First-principles data

Crystal	Space group	Case	Theory	Remark	Result
monoclinic La$_4$NiPt$_3$Si$_4$	C2, #5	-	vdW-DF3-opt2	-	near-Fermi-level density of states (DOS, window half-width ≈ 0.4 eV) 0.699 states/eV per atom
MoNb5N6	P-6m2	-	MACE-MPA-0 (machine-learned potential)	-	E$_f$ -0.93 eV/atom
Mg3BN3	P4/mmm	+3% biaxial strain in the (001) plane	HSE	-	strain perpendicular to the (001) plane -1.071 %
SrCuGe	P-6m2	-	r²SCAN	-	unit-cell parameter a 4.167 Å; lattice parameter c 4.661 Å; calculated density 5.302 g/cm3; mean nearest-neighbor separation 2.720 Å
WMoRu3Rh3	Amm2	-	PET-OMAD-S (machine-learned potential)	-	V/N 13.8 Å³/atom
tetragonal CdMg$_4$S$_4$Se	I$\bar{4}$m2, #119	(110) biaxial strain, ε = -4.5%	PBEsol+D3	-	theoretical band gap E$_g$ 2.58 eV
CaAs2N4	Cc	-	GGA-PBEsol	-	E$_f$ -0.10 eV/atom
cubic Ag$_3$Te	Pm$\bar{3}$m, #221	-	GGA-PBEsol	-	room-temperature resistivity 14.8 μΩ·cm
monoclinic Ag$_2$B$_2$STe$_2$Se	C2, #5	-	GGA-PBEsol	doubtful	low-frequency dielectric constant 13.0
orthorhombic ordered Ge$_{0.5}$Si$_{2.5}$C	Amm2, #38	P = 1.5 GPa	GFN1-xTB (tight binding)	-	near-Fermi-level density of states (DOS, window half-width ≈ 0.2 eV) 0.152 states/eV per atom
monoclinic Sc$_3$Se$_2$S$_2$	C2/m, #12	-	GGA-PBEsol	without LO-TO splitting	highest phonon wavenumber at q = 0 (without LO–TO splitting) 325 1/cm
orthorhombic Sr$_2$Au$_2$ZnSi$_5$	Amm2, #38	-	GGA-PBEsol	-	calculated density 6.685 g/cm3; mean nearest-neighbor separation 2.658 Å; unit-cell parameter a 6.213 Å; unit cell dimension b 6.137 Å; lattice parameter c 10.10 Å; average distance between Zn and its 4 nearest neighbours 2.555 Å
K4SiGeAs4	I222	-	SevenNet-0 (machine-learned potential)	-	V/N 30.9 Å³/atom
Sc3GaAlN5	I4mm	-	mTASK	-	electron effective mass 0.30 m_e
tetragonal WPtAg	P4/nmm, #129	-	optB88-vdW	-	V/N 16.5 Å³/atom
orthorhombic ordered Mg$_{0.5}$Cd$_{0.5}$Se	Pmn2$_1$, #31	-	r²SCAN	-	V/N 25.5 Å³/atom